{"compound": "(111)-oriented CoSi2 with a bare surface ending in the atomic planes Si, Co, Si", "system": "surface Si atom (bonded to 3 Co and 3 Si, and to C of the adsorbate; level with the adsorbate-free surface's top heavy atom; one of 2 alike) beside reacted AlEt3 (split into C2H5Al (on Co and Si) and 2 × C2H5 (on Si)), coverage 0.91 per nm²", "method": "r²SCAN+rVV10", "remark": "other products may be lower", "shortest bond length Si-Co [Å]": 2.33, "longest bond length Si-Co [Å]": 2.36, "shortest bond length Si-Si [Å]": 2.55, "longest bond length Si-Si [Å]": 2.58, "bond length Si-C (to the adsorbate) [Å]": 1.92}